Calculated properties

| formula | case | functional | remark | result |
|---|---|---|---|---|
| the aqueous cleavage of the Si-Si bond of SiF3-Si(SiH3)(GeH3)2 (a cluster model of SiGe) by HF | 3 further explicit waters, etchant at 1 mol/L, associative path | r²SCAN-D4/SMD//B3LYP-D4 | this method missed its lab check; B3LYP-D4 and ωB97M-V disagree, so the saddle may be misplaced; a lower path may exist | Gibbs energy barrier at 25 °C (largest rise from the reactants or any minimum reached first) 77.1 kJ/mol; log10 of the Eyring rate per bond in s⁻¹ (25 °C, 1 mol/L of etchant) -0.7 |
| the aqueous cleavage of the Sc-N bond of ScF2(H2O)-NHSc(OH)2(H2O) (a cluster model of ScN) by acid hydrolysis with H3O⁺ | 3 further explicit waters, etchant at 1 mol/L, hydrolysis | r²SCAN-D4/SMD//B3LYP-D4 | this method missed its lab check; the metal has fewer neighbors than in many solids, so may react far more easily than its film; the metal may hold too few waters; ωB97M-V's barriers on metals are below measured ones; forms with a further bridge, which can be much lower, were left out | Gibbs energy barrier at 25 °C (largest rise from the reactants or any minimum reached first) 46.9 kJ/mol; log10 of the Eyring rate per bond in s⁻¹ (25 °C, 1 mol/L of etchant) 4.6 |
| aqueous peroxyacetic-acid/HF oxidation of the Si-Ge bond in Si(GeH3)3-GeH3 (a SiGe cluster model) | 3 further explicit waters, etchant at 1 mol/L, its parts already together, one-step oxidation | ωB97M-V/C-PCM//B3LYP-D4 | this method missed its lab check; ωB97M-V's barriers for Ge and SiGe are far above those from measured etch rates | Gibbs energy barrier at 25 °C (largest rise from the reactants or any minimum reached first) 129.3 kJ/mol; log10 of the Eyring rate per bond in s⁻¹ (25 °C, 1 mol/L of preassociated etchant) -9.9 |
| aqueous NbO(OH)2-ONbO(OH)2 + H2O2 reaction (Nb–O cleaved, etchant O–O bond preserved, Nb2O5 cluster model) | 3 further explicit waters, etchant at 1 mol/L, a path on which the metal first binds the new group | LC-ωPBE-D3(BJ)/SMD//B3LYP-D4 | this method missed its lab check; another path, with a much lower barrier, may be taken instead; rough, as its top isn't a saddle; the metal has fewer neighbors than in many solids, so may react far more easily than its film; the metal may hold too few waters; ωB97M-V's barriers on metals are below measured ones; forms with a further bridge, which can be much lower, were left out | Gibbs energy barrier at 25 °C (largest rise from the reactants or any minimum reached first) 37.0 kJ/mol; log10 of the Eyring rate per bond in s⁻¹ (25 °C, 1 mol/L of etchant) 6.3 |
| Ga-N bond breaking by OH⁻(aq) in GaN modeled as a GaCl2(H2O)-NHGa(OH)2(H2O) cluster | 3 further explicit waters, etchant at 1 mol/L, hydrolysis | ωB97M-V/C-PCM//B3LYP-D4 | this method missed its lab check; the metal has fewer neighbors than in many solids, so may react far more easily than its film; the metal may hold too few waters; ωB97M-V's barriers on metals are below measured ones; forms with a further bridge, which can be much lower, were left out | Gibbs energy barrier at 25 °C (largest rise from the reactants or any minimum reached first) 53.5 kJ/mol; log10 of the Eyring rate per bond in s⁻¹ (25 °C, 1 mol/L of etchant) 3.4 |
| H3O⁺ acid hydrolysis of the Si-H bond in Si(SiH3)(OH)2-H in aqueous solution (Si cluster model) | 3 further explicit waters, etchant at 1 mol/L, direct path with no adduct | PBE0-D3(BJ)/SMD//B3LYP-D4 | this method missed its lab check; probably too high, as the hydronium must stay beside the bond | Gibbs energy barrier at 25 °C (largest rise from the reactants or any minimum reached first) 104.5 kJ/mol; log10 of the Eyring rate per bond in s⁻¹ (25 °C, 1 mol/L of etchant) -5.5 |
| the aqueous cleavage of the Si-H bond of Si(SiH3)F2-H (a cluster model of silicon) by NH2O⁻ | 3 further explicit waters, etchant at 1 mol/L, associative path | LC-ωPBE-D3(BJ)/SMD//B3LYP-D4 | this method missed its lab check | Gibbs energy barrier at 25 °C (largest rise from the reactants or any minimum reached first, even off the path) 58.0 kJ/mol; log10 of the Eyring rate per bond in s⁻¹ (25 °C, 1 mol/L of etchant) 2.6 |
| the aqueous cleavage of the Ti-O bond of Ti(OH)F2-OTi(OH)3 (a cluster model of TiO2) by HF2⁻ | 3 further explicit waters, etchant at 1 mol/L, a path on which the metal first binds the new group | ωB97M-V/SMD//B3LYP-D4 | this method missed its lab check; the metal has fewer neighbors than in many solids, so may react far more easily than its film; the metal may hold too few waters; ωB97M-V's barriers on metals are below measured ones; forms with a further bridge, which can be much lower, were left out | Gibbs energy barrier at 25 °C (largest rise from the reactants or any minimum reached first) 65.3 kJ/mol; log10 of the Eyring rate per bond in s⁻¹ (25 °C, 1 mol/L of etchant) 1.4 |
| breaking of the Si–C bond in Si(OH)3-CH2SiH3 (model cluster for SiC or SiCO) by aqueous HF | 6 further explicit waters, etchant at 1 mol/L, an alternative to the lowest path found, associative path | ωB97M-V/SMD//B3LYP-D4 | this method missed its lab check | Gibbs energy barrier at 25 °C (largest rise from the reactants or any minimum reached first) 171.8 kJ/mol |
| aqueous-phase reaction of NH2O⁻ with the hydrogen-terminated Si10 cage that cleaves the SiH2-Si bond at an edge site representing the (100) surface | 3 further explicit waters, etchant at 1 mol/L, associative path | r²SCAN-D4/SMD//B3LYP-D4 | this method missed its lab check | Gibbs energy barrier at 25 °C (largest rise from the reactants or any minimum reached first) 54.4 kJ/mol; log10 of the Eyring rate per bond in s⁻¹ (25 °C, 1 mol/L of etchant) 3.3 |
| Si–Si bond oxidation by H2O2 in the presence of HF in water (SiH2F-SiH3 cluster model of Si) | 3 further explicit waters, etchant at 1 mol/L, its parts already together, one-step oxidation | PBE0-D3(BJ)/SMD//B3LYP-D4 | this method missed its lab check | Gibbs energy barrier at 25 °C (largest rise from the reactants or any minimum reached first) 67.4 kJ/mol; log10 of the Eyring rate per bond in s⁻¹ (25 °C, 1 mol/L of preassociated etchant) 1.0 |
| aqueous-phase hydrolysis of the Zr-O linkage by H3O⁺ in the Zr(OH)3-OZr(OH)3 cluster representing ZrO2 | 4 further explicit waters, etchant at 1 mol/L, hydrolysis | PBE0-D3(BJ)/SMD//B3LYP-D4 | this method missed its lab check; the metal has fewer neighbors than in many solids, so may react far more easily than its film; the metal may hold too few waters; ωB97M-V's barriers on metals are below measured ones; forms with a further bridge, which can be much lower, were left out | Gibbs energy barrier at 25 °C (largest rise from the reactants or any minimum reached first) 46.7 kJ/mol; log10 of the Eyring rate per bond in s⁻¹ (25 °C, 1 mol/L of etchant) 4.6 |
| breaking of the germanium-germanium bond in GeH2(GeH3)-GeH3 (a molecular model of germanium) by the OH⁻ ion in water | 2 further explicit waters, etchant at 1 mol/L, direct path with no adduct | r²SCAN-D4/SMD//B3LYP-D4 | this method missed its lab check; ωB97M-V's barriers for Ge and SiGe are far above those from measured etch rates | Gibbs energy barrier at 25 °C (largest rise from the reactants or any minimum reached first) 83.7 kJ/mol; log10 of the Eyring rate per bond in s⁻¹ (25 °C, 1 mol/L of etchant) -1.9 |
| the aqueous cleavage of the Si-Ge bond of SiH3-GeH3 (a cluster model of SiGe) by water (helped by NH3) | 3 further explicit waters, etchant at 1 mol/L, an alternative to the lowest path found, associative path | ωB97M-V/C-PCM//B3LYP-D4 | this method missed its lab check; ωB97M-V's barriers for Ge and SiGe are far above those from measured etch rates | Gibbs energy barrier at 25 °C (largest rise from the reactants or any minimum reached first) 79.2 kJ/mol |
| neutral aqueous hydrolysis of Hf(OH)3–OHf(OH)3 (a cluster mimicking HfO2) at the Hf–O bond | 4 further explicit waters, in pure water, hydrolysis | ωB97M-V/C-PCM//B3LYP-D4 | this method missed its lab check; the metal has fewer neighbors than in many solids, so may react far more easily than its film; the metal may hold too few waters; ωB97M-V's barriers on metals are below measured ones; forms with a further bridge, which can be much lower, were left out | Gibbs energy barrier at 25 °C (largest rise from the reactants or any minimum reached first) 58.8 kJ/mol; log10 of the Eyring rate per bond in s⁻¹ (25 °C, in pure water) 2.5 |
| aqueous cleavage of the Si-H bond of SiH(CH3)2-H (a cluster model of hydrogen-rich SiC or SiCO) by F⁻ | 3 further explicit waters, etchant at 1 mol/L, associative path | r²SCAN-D4/SMD//B3LYP-D4 | this method missed its lab check | Gibbs energy barrier at 25 °C (largest rise from the reactants or any minimum reached first) 86.6 kJ/mol; log10 of the Eyring rate per bond in s⁻¹ (25 °C, 1 mol/L of etchant) -2.4 |
| cleavage of the Si-N bond of SiF3-N(SiH3)2, a cluster model of Si3N4, by ethanoic acid in aqueous solution | 3 further explicit waters, etchant at 1 mol/L, associative path | LC-ωPBE-D3(BJ)/SMD//B3LYP-D4 | this method missed its lab check; another of the molecules may react from a side branch more easily; ωB97M-V's Si-N barriers are far below those from measured etch rates | Gibbs energy barrier at 25 °C (largest rise from the reactants or any minimum reached first) 40.4 kJ/mol; log10 of the Eyring rate per bond in s⁻¹ (25 °C, 1 mol/L of etchant) 5.7 |
| aqueous cleavage of the Si-O bond of Si(OH)2-O in the ring Si(OH)2O(SiH2O)3 (a cluster model of SiO2) by F⁻ with NH4⁺ | 3 further explicit waters, etchant at 1 mol/L, its parts already together, associative path | LC-ωPBE-D3(BJ)/SMD//B3LYP-D4 | this method missed its lab check | Gibbs energy barrier at 25 °C (largest rise from the reactants or any minimum reached first) 66.6 kJ/mol; log10 of the Eyring rate per bond in s⁻¹ (25 °C, 1 mol/L of preassociated etchant) 1.1 |
| aqueous cleavage of the Si-O bond of SiF-O at a bridgehead of the cage Si(OSiH2O)3SiH (a cluster model of SiO2) by HF2⁻ | 3 further explicit waters, etchant at 1 mol/L, associative path | PBE0-D3(BJ)/SMD//B3LYP-D4 | this method missed its lab check | Gibbs energy barrier at 25 °C (largest rise from the reactants or any minimum reached first) 54.2 kJ/mol; log10 of the Eyring rate per bond in s⁻¹ (25 °C, 1 mol/L of etchant) 3.3 |
| HF attack on the Si–H bond of SiF3-H in aqueous solution, with H3O⁺ present | 3 further explicit waters, etchant at 1 mol/L, its parts already together, associative path | LC-ωPBE-D3(BJ)/SMD//B3LYP-D4 | this method missed its lab check | Gibbs energy barrier at 25 °C (largest rise from the reactants or any minimum reached first) 76.5 kJ/mol; log10 of the Eyring rate per bond in s⁻¹ (25 °C, 1 mol/L of preassociated etchant) -0.6 |
| the aqueous cleavage of the Si-N bond of Si(OH)3-NHSiF3 (a cluster model of silicon nitride) by water (helped by H3PO4) | 3 further explicit waters, etchant at 1 mol/L, associative path | r²SCAN-D4/SMD//B3LYP-D4 | this method missed its lab check; ωB97M-V's Si-N barriers are far below those from measured etch rates | Gibbs energy barrier at 25 °C (largest rise from the reactants or any minimum reached first) 64.4 kJ/mol; log10 of the Eyring rate per bond in s⁻¹ (25 °C, 1 mol/L of etchant) 1.5 |
| the aqueous cleavage of the Si-O bond of SiF-O at a corner of the prism Si6O9, on the edge between its two triangles, whose other corners bear H (a cluster model of SiO2) by H3PO4 | 3 further explicit waters, etchant at 1 mol/L, associative path | r²SCAN-D4/SMD//B3LYP-D4 | this method missed its lab check; the vibrations don't confirm a saddle | Gibbs energy barrier at 25 °C (largest rise from the reactants or any minimum reached first) 60.2 kJ/mol; log10 of the Eyring rate per bond in s⁻¹ (25 °C, 1 mol/L of etchant) 2.3 |
| the aqueous cleavage of the Zr-O bond of Zr(OH)3-OZr(OH)3 (a cluster model of ZrO2) by F⁻ | 6 further explicit waters, etchant at 1 mol/L, an alternative to the lowest path found, a path on which the metal first binds the new group | LC-ωPBE-D3(BJ)/SMD//B3LYP-D4 | this method missed its lab check; the metal has fewer neighbors than in many solids, so may react far more easily than its film; the metal may hold too few waters; ωB97M-V's barriers on metals are below measured ones; forms with a further bridge, which can be much lower, were left out | Gibbs energy barrier at 25 °C (largest rise from the reactants or any minimum reached first) 60.7 kJ/mol |
| the aqueous cleavage of the W-O bond of WO2(OH)-OWO2OH (a cluster model of WO3) by oxalic acid | 3 further explicit waters, etchant at 1 mol/L, an alternative to the lowest path found, a path on which the metal first binds the new group | ωB97M-V/C-PCM//B3LYP-D4 | this method missed its lab check; rough, as a constrained structure stands in for a saddle; the metal has fewer neighbors than in many solids, so may react far more easily than its film; the metal may hold too few waters; ωB97M-V's barriers on metals are below measured ones; forms with a further bridge, which can be much lower, were left out | Gibbs energy barrier at 25 °C (largest rise from the reactants or any minimum reached first) 56.7 kJ/mol |
| neutral aqueous hydrolysis of Ge(OH)3–OGe(OH)3 (a cluster mimicking GeO2) at the Ge–O bond | no further explicit waters, etchant at 1 mol/L, direct path with no adduct | ωB97M-V/C-PCM//B3LYP-D4 | this method missed its lab check | Gibbs energy barrier at 25 °C (largest rise from the reactants or any minimum reached first) 102.4 kJ/mol; log10 of the Eyring rate per bond in s⁻¹ (25 °C, in pure water) -5.1 |
| reaction of HCl with Hf(OH)F2–OHf(OH)3 (model compound for HfO2) that cleaves the Hf–O linkage in aqueous solution | 3 further explicit waters, etchant at 1 mol/L, its parts already together, a path on which the metal first binds the new group | r²SCAN-D4/SMD//B3LYP-D4 | this method missed its lab check; the metal has fewer neighbors than in many solids, so may react far more easily than its film; the metal may hold too few waters; ωB97M-V's barriers on metals are below measured ones; forms with a further bridge, which can be much lower, were left out | Gibbs energy barrier at 25 °C (largest rise from the reactants or any minimum reached first) 61.9 kJ/mol; log10 of the Eyring rate per bond in s⁻¹ (25 °C, 1 mol/L of preassociated etchant) 2.0 |
| the aqueous cleavage of the Si-N bond of Si(NHSiH3)(OH)2-NHSiH3 (a cluster model of silicon nitride) by H3PO4 with H3O⁺ | 3 further explicit waters, etchant at 1 mol/L, its parts already together, associative path | r²SCAN-D4/SMD//B3LYP-D4 | this method missed its lab check; ωB97M-V's Si-N barriers are far below those from measured etch rates | Gibbs energy barrier at 25 °C (largest rise from the reactants or any minimum reached first, even off the path) 28.8 kJ/mol; log10 of the Eyring rate per bond in s⁻¹ (25 °C, 1 mol/L of preassociated etchant) 7.7 |
| aqueous oxidation of the Si-Si bond of Si(OH)3-SiH2CH3 (a cluster model of carbon-doped silicon) by peracetic acid | 3 further explicit waters, etchant at 1 mol/L, multistep oxidation | r²SCAN-D4/SMD//B3LYP-D4 | this method missed its lab check | Gibbs energy barrier at 25 °C (largest rise from the reactants or any minimum reached first) 63.4 kJ/mol; log10 of the Eyring rate per bond in s⁻¹ (25 °C, 1 mol/L of etchant) 1.7 |
| the aqueous cleavage of the Ge-Si bond of Ge(OH)2-Si on an edge of a ten-atom cage cut from silicon and capped with H, as on a (100) face, with Si elsewhere (a cluster model of SiGe) by HF2⁻ | 3 further explicit waters, etchant at 1 mol/L, associative path | ωB97M-V/SMD//B3LYP-D4 | this method missed its lab check; ωB97M-V's barriers for Ge and SiGe are far above those from measured etch rates | Gibbs energy barrier at 25 °C (largest rise from the reactants or any minimum reached first) 122.3 kJ/mol; log10 of the Eyring rate per bond in s⁻¹ (25 °C, 1 mol/L of etchant) -8.6; log10 of the second-order Eyring rate constant per bond in L mol⁻¹ s⁻¹ (25 °C, dilute limit) -8.6 |
| the aqueous cleavage of the Si-N bond of Si(NH2)3-NHSiH3 (a cluster model of silicon nitride) by water (helped by H3PO4) | 3 further explicit waters, etchant at 1 mol/L, an alternative to the lowest path found, associative path | PBE0-D3(BJ)/SMD//B3LYP-D4 | this method missed its lab check; ωB97M-V's Si-N barriers are far below those from measured etch rates | Gibbs energy barrier at 25 °C (largest rise from the reactants or any minimum reached first) 37.8 kJ/mol |
| oxidation of the Ge-H bond of GeH(SiH3)2-H (SiGe cluster model) by H2O2(aq) with F⁻(aq) | 3 further explicit waters, etchant at 1 mol/L, its parts already together, one-step oxidation | ωB97M-V/SMD//B3LYP-D4 | this method missed its lab check; B3LYP-D4 and ωB97M-V disagree, so the saddle may be misplaced; probably too high, as this functional overestimates saddles with a long O-O bond; ωB97M-V's barriers for Ge and SiGe are far above those from measured etch rates | Gibbs energy barrier at 25 °C (largest rise from the reactants or any minimum reached first) 162.2 kJ/mol; log10 of the Eyring rate per bond in s⁻¹ (25 °C, 1 mol/L of preassociated etchant) -15.6 |
| aqueous-phase B–O bond scission by H2O in the B(OH)2–OSi(OH)3 cluster model of borosilicate glass | 4 further explicit waters, in pure water, an alternative to the lowest path found, associative path | ωB97M-V/SMD//B3LYP-D4 | this method missed its lab check | Gibbs energy barrier at 25 °C (largest rise from the reactants or any minimum reached first) 57.8 kJ/mol |